First-principles data

* GeLiO5Ta (C2/c, monoclinic): DFT-r2SCAN mean Bader charge (Li) 0.91 e, mean Bader charge (Ge) 2.51 e, mean Bader charge (Ta) 3.11 e, mean Bader charge (O) -1.31 e
* AgK4Pu3S8 (C2/m, monoclinic): r²SCAN+rVV10 volume 25.7 Å³ per atom
* C17H12Mn2O5 (Pmn21): r²SCAN+rVV10 shifted to the HSE06 gap refractive index at 589 nm (along a) 2.02, refractive index at 589 nm (along b) 2.10, refractive index at 589 nm (along c) 2.17
* AsCu4KS4 (P2_1, monoclinic): DFT-r2SCAN quadrupole coupling size (As) 129 MHz, highest NQR line (As) 65.0 MHz
* AuP2Sr2 (C2/m, monoclinic): r²SCAN+rVV10 absorption of a small sphere in water (400 to 700 nm) 10 μm²/μm³, absorption of a small sphere in water (700 to 1350 nm) 2.7 μm²/μm³
* Cl5PtRa (C2/c, monoclinic): r²SCAN+rVV10 formation energy -1.66 eV per atom
* Pt2RhS4 (Imma): DFT-r2SCAN calculated band gap with spin-orbit coupling 0.00 eV
* C13H13ClN4O (P-1, triclinic): r²SCAN+rVV10 shifted to the HSE06 gap refractive index at long wavelengths 1.83, electronic permittivity 3.35, refractive index at 589 nm 1.90, birefringence at long wavelengths 0.391, birefringence at 589 nm 0.472, Abbe number 16
* vanadium(III) oxyfluoride (Pmn2_1, orthorhombic): r²SCAN+U electron mass (along b) 3.2 m_e, electron mass (along c) 3.8 m_e, electron mass (along a) 8.1 m_e
* C24H12Br2O6 (P-1): r²SCAN+rVV10 electron density of states mass 4.1 m_e, effective density of conduction states at 300 K 2e+20 per cm³, distance to the next conduction band 0.04 eV, hole mass 5.3 m_e, hole density of states mass 6.4 m_e, effective density of valence states at 300 K 4.1e+20 per cm³
* AsCCrNa3O7 (P2_1/m, monoclinic): r²SCAN+U field gradient Vzz (As) -2.99 ×10²¹ V/m², field gradient's asymmetry (As) 0.05, quadrupole coupling size (As) 22.5 MHz, highest NQR line (As) 11.3 MHz
* Pd2Pt8Al (Immm): DFT-r2SCAN quadrupole coupling size (Al) 0.912 MHz, highest NQR line (Al) 0.267 MHz
* Al2Sr2Zn3 (C2/m, monoclinic): DFT-r2SCAN mean Bader basin volume (Sr) 20.9 Å³, mean Bader basin volume (Zn) 25.0 Å³, mean Bader basin volume (Al) 21.7 Å³
* AuPd3Sn6 (R-3m, rhombohedral): DFT-r2SCAN electrons per atom (filled shells, Sn 5p) 2.5, band centre from the Fermi level (filled shells, Sn 5p) -3.48 eV
* Tl6MgCl8 (Fm-3m): r²SCAN+rVV10 distance to the next valence band 0.00 eV
* PdPt (Pmmn): DFT-r2SCAN nearest neighbours (Pd–Pt) 2.77 Å